First-principles data

compound & space group & case & functional & density of states within about 0.4 eV of the Fermi level [states/eV per atom] \\
\hline
orthorhombic Ga$_2$PtSrSi & Fmm2 & - & DFT (LDA) & 0.411 \\
MgTaIr2 & P4/mmm & neutral Ta-on-Mg antisite, 32-atom cell & DFT-PBEsol & 0.565 \\
triclinic Mo$_3$TiSe$_5$Te$_3$ & P1 & - & DFT (LDA) & 0.394 \\
tetragonal Ir$_{23}$PdTa$_8$ & P4/mmm & - & mBEEF & 0.375 \\
orthorhombic ordered Hf$_{0.25}$Ti$_{0.75}$Si & Pmc2$_1$ & - & DFT-PBEsol & 0.380 \\
ScInAl & P-6m2 & neutral In-on-Al antisite, 36-atom cell & DFT-HSE06 & 0.353 \\
orthorhombic RhScGe & Pnma & titanium atom occupying a scandium lattice site, 1 in 8 & DFT-PBEsol & 0.537 \\
delta-Al$_3$FeSi$_2$ & Pbcn & molybdenum atom occupying an iron lattice site, 1 in 4 & DFT-HSE06 & 0.218 \\
tetragonal Cu$_8$Ni & I4/mmm & lithium atom occupying a copper lattice site (next to 10 Cu and 2 Ni), 1 in 24 & DFT-r2SCAN & 0.353 \\
orthorhombic Rh$_3$IrY$_2$Ge$_4$ & C222 & silicon atom occupying a germanium lattice site (next to 1 Ge and 4 Rh), 1 in 12 & DFT-PBEsol & 0.454 \\
triclinic V$_8$Ti$_2$GeSi$_5$ & P1 & neutral titanium on the vanadium site (site 4 of 4), 32-atom cell & DFT-HSE06 & 0.555 \\
Ti4Rh3 & R-3 & neutral C interstitial, 28-atom cell & optB88-vdW & 0.999 \\